Computed values

revTPSS gives SnGeSi (P3m1) (-1% biaxial strain in the (0001) plane) a density of electronic states g(E) within roughly 0.2 eV on either side of the Fermi level of 0.040 states/eV per atom.

r2SCAN predicts that BaWF6 (Fm-3m) has a cell volume per atom of 23.6 A^3/atom.